{"compound": "Cl on O's site in amorphous In-Ga-Zn oxide (In:Ga:Zn = 5:1:3)", "system": "mean over sites", "method": "HSE06 (relaxed in HSE06)", "remark": "a learned potential made the glass; not checked against measurements; the sites that gave a value needn't be typical", "reaction energy of filling the O vacancy (negative if favourable) (from ½Cl2, charge +2 when empty and +1 when filled, Fermi level at the conduction band minimum) [eV]": -1.07}
{"compound": "amorphous indium-gallium oxide (1:5 In:Ga)", "system": "Ga atom (bonded to 5 O; 3.58 Å from the defect) at an O vacancy holding one H (charge +1; as H on metal; the missing O was bonded to 4 Ga; nearest metals Ga at 1.9 Å, Ga at 2.2 Å, Ga at 2.3 Å, Ga at 2.5 Å and Ga at 3.3 Å)", "method": "DFT-r2SCAN", "remark": "such values missed their lab check; a learned potential made the glass", "quadrupole coupling C_Q of ⁷¹Ga [MHz]": -24.5, "field-gradient asymmetry η": 0.39}
{"compound": "gaseous MnCp(CO)(PH3)⁺", "system": "sextet, cation of: carbonyl(cyclopentadienyl)(phosphine)manganese", "method": "ωB97M-V//ωB97X-D3(BJ)", "remark": "a ground state's spin is unsure", "electronic energy of the quartet relative to the sextet [eV]": 0.03}
{"compound": "the aqueous cleavage of the Si-N bond of SiF3-NHCH3 (a cluster model of SiCN) by OH⁻", "system": "3 further explicit waters, etchant at 1 mol/L, associative path", "method": "LC-ωPBE-D3(BJ)/SMD//B3LYP-D4", "remark": "this method missed its lab check", "Gibbs energy of the fourth transition state relative to the separated reactants (Si-N breaks, 25 °C) [kJ/mol]": -48.3, "Gibbs energy of the product complex relative to the separated reactants (25 °C) [kJ/mol]": -104.8}